Computed values

With GAM, we obtain for Zr2ScPt3Pd3In3 in Imm2 (remark: doubtful: the cell and its end members may not have kept one structure) a mixing enthalpy with respect to F-43m ScPtPdIn and F-43m ZrPtPdIn of 1.444 meV/atom.